{"compound": "PaOF3", "space_group": "Cm", "method": "HSE", "calculated bandgap [eV]": 5.01}
{"compound": "PtNa2H4", "space_group": "I4/mmm", "method": "DD-r2SCANH with spin-orbit coupling", "calculated bandgap [eV]": 4.28}
{"compound": "TlMnAs", "space_group": "P4/nmm", "method": "r2SCAN+rVV10", "mass per unit volume [g cm⁻³]": 7.83, "energy above the lowest-energy combination of other phases [meV atom⁻¹]": 14, "cohesive energy [eV per atom]": 3.25, "total density of states (TDOS) at E_F [per eV per atom]": 0.13}
{"compound": "Fe2O3·2H2O", "space_group": "C2", "method": "GGA-PBE", "formation energy per atom [eV per atom]": -1.10}
{"compound": "Cs2AuVS4", "space_group": "Fddd", "method": "r2SCAN+rVV10", "mass per unit volume [g cm⁻³]": 4.47, "energy above the lowest-energy combination of other phases [meV atom⁻¹]": 7, "cohesive energy [eV per atom]": 3.94}
{"compound": "NaPaAs2O8", "space_group": "I-4", "method": "r²SCAN", "mass per unit volume [g cm⁻³]": 6.31, "energy above the lowest-energy combination of other phases [meV atom⁻¹]": -10, "cohesive energy [eV per atom]": 5.20}
{"compound": "Fe2NiLi3O6", "space_group": "P-1", "method": "r2SCAN+U", "formation energy per atom [eV per atom]": -1.78}
{"compound": "AuKSe2", "space_group": "Immm", "method": "HSE", "calculated bandgap [eV]": 0.72}
{"compound": "PdMnAs", "space_group": "P-62m", "method": "r2SCAN+rVV10", "formation energy per atom [eV per atom]": -0.43}
{"compound": "CsTlTiO3", "space_group": "P21", "method": "HSEsol", "calculated bandgap [eV]": 4.08}
{"compound": "Ni2VGa", "space_group": "Fm-3m", "method": "GGA-PBE", "mass per unit volume [g cm⁻³]": 8.09, "energy above the lowest-energy combination of other phases [meV atom⁻¹]": 22, "cohesive energy [eV per atom]": 4.67, "total density of states (TDOS) at E_F [per eV per atom]": 0.86}
{"compound": "Pd2ThLu", "space_group": "Amm2", "method": "GGA-PBEsol", "calculated bandgap [eV]": 0.00}
{"compound": "Al2CrSe4", "space_group": "P42/mnm", "method": "r²SCAN", "formation energy per atom [eV per atom]": -0.87}
{"compound": "Ta3Sb2O10F", "space_group": "R3", "method": "r2SCAN+rVV10", "calculated smallest direct gap [eV]": 3.51}
{"compound": "VSeS", "space_group": "P21/m", "method": "r²SCAN", "volume [Å^3/atom]": 19.7}
{"compound": "GaRbFrF5", "space_group": "Pmmm", "method": "r²SCAN", "volume [Å^3/atom]": 20.6}